r2SCAN+rVV10 run on a free-standing (110) film of 8 cation layers cut from polar orthorhombic (Pca21) HfO2, polar axis c, with 1 × (O replaced by 2 F) on each face per 36 Å² cell (remark: not checked against measurements) finished: relative change in interlayer spacing from the bulk value for cation layers 1 and 2 (layer 1 at the surface, mean of the two faces) = -6.7 %, relative change in interlayer spacing from the bulk value for cation layers 2 and 3 (layer 1 at the surface, mean of the two faces) = 3.0 %, relative change in interlayer spacing from the bulk value for cation layers 3 and 4 (layer 1 at the surface, mean of the two faces) = -1.5 %, relative change in interlayer spacing from the bulk value for cation layers 4 and 5 (layer 1 at the surface, mean of the two faces) = 0.8 %
r2SCAN+rVV10 run on slab model of the monoclinic ZrO2 (-111) surface (P21/c, free-standing, 8 cation layers), in-plane lattice: relaxed, reference area: as cut, surfaces: bare (remark: this method missed its lab check) finished: relative change in interlayer spacing from the bulk value for cation layers 1 and 2 (layer 1 at the surface, mean of the two faces) = 0.8 %, relative change in interlayer spacing from the bulk value for cation layers 2 and 3 (layer 1 at the surface, mean of the two faces) = 0.5 %, relative change in interlayer spacing from the bulk value for cation layers 3 and 4 (layer 1 at the surface, mean of the two faces) = 0.5 %, relative change in interlayer spacing from the bulk value for cation layers 4 and 5 (layer 1 at the surface, mean of the two faces) = 0.4 %